TaSi3C4 (space group Pm); RPBE; calculated band gap 0.0 eV
PtCrRb4F12 (space group R-3m); HSE; calculated band gap 0.0 eV